First-principles data

We ran r²SCAN+rVV10 on a 5-layer stack of MoS2 in AbA BcB CbC AcA CaC stacking (sites lettered from the bottom, anions in capitals) (remark: not checked against measurements) and found that its ⟨φ⟩_2 − ⟨φ⟩_1 (layer averages of the electrostatic potential at the atoms, numbered from the lowest layer) is -47.4 mV, its upward e⁻ transfer (layer 1 → layer 2) is 1.70 ×10¹² cm⁻², its ⟨φ⟩_3 − ⟨φ⟩_2 (layer averages of the electrostatic potential at the atoms, numbered from the lowest layer) is 0.3 mV, its upward e⁻ transfer (layer 2 → layer 3) is 0.00 ×10¹² cm⁻², its ⟨φ⟩_4 − ⟨φ⟩_3 (layer averages of the electrostatic potential at the atoms, numbered from the lowest layer) is 55.5 mV and its upward e⁻ transfer (layer 3 → layer 4) is -1.77 ×10¹² cm⁻².
When a 5-layer stack of WSe2 in AbA BcB AbA BaB AcA stacking (sites lettered from the bottom, anions in capitals) is calculated with optB86b-vdW (remark: not checked against measurements), the ⟨φ⟩_2 − ⟨φ⟩_1 (layer averages of the electrostatic potential at the atoms, numbered from the lowest layer) is -39.3 mV, the ⟨φ⟩_3 − ⟨φ⟩_2 (layer averages of the electrostatic potential at the atoms, numbered from the lowest layer) is 48.2 mV, the ⟨φ⟩_4 − ⟨φ⟩_3 (layer averages of the electrostatic potential at the atoms, numbered from the lowest layer) is -0.1 mV and the ⟨φ⟩_5 − ⟨φ⟩_4 (layer averages of the electrostatic potential at the atoms, numbered from the lowest layer) is -57.7 mV.